First-principles data

Calculations on the reaction of adsorbed cyclo[CCHCH(O)CHCHCH] with adsorbed O to adsorbed cyclo[CCCH(O)CHCHCH] and OH on Mo(110) with r2SCAN+rVV10//rev-vdW-DF2 (remark: the same calculation in rev-vdW-DF2 missed its lab check) yield an activation energy relative to the separately adsorbed reactants of 1.99 eV.
With r2SCAN+rVV10//rev-vdW-DF2, we obtain for the reaction CH3C(CH)OH* + O* → CH3C(C)OH* + OH* on Ru(0001) (remark: the same calculation in rev-vdW-DF2 missed its lab check) an activation energy relative to the separately adsorbed reactants of 1.49 eV.